Calculated properties

1. PbSiC2 [#156], (10-10)-plane biaxial strain: -1.5%: r²SCAN+rVV10 strain energy per atom 7.355 meV atom⁻¹, mean in-plane stress (negative in compression) -5.766 GPa
2. CuPt-ordered InAlP2 [R3m], -1.5% biaxial strain in the (0001) plane: TPSS calculated energy band gap 1.3 eV [expt.: Al0.5In0.5P (alloy, F-43m): smallest direct gap 2.61 eV (film, 6e+17 carriers per cm³, p-type cladding layer in laser structure, photoreflectance)]
3. Ba3Ti2SnO9 [P4/mmm]: SevenNet-l3i5 (machine-learned potential) average volume per atom 14 Å3/atom
4. CrFeBr6, sheet: rSCAN (remark: not the ground state) maximum site-projected spin moment 3.909 μB